Q: What does r²SCAN give for YNbO4 (yttrium niobate) [C2/m, monoclinic]?
A: The ΔE (vs. I41/a phase) is 110.5 meV atom⁻¹.

Q: What does LAK give for CaWO4 (calcium tungsten oxide) [P2/c, monoclinic] (remark: doubtful: it includes the strain energy of another functional's geometry)?
A: The ΔE (vs. I41/a phase) is 44.84 meV atom⁻¹.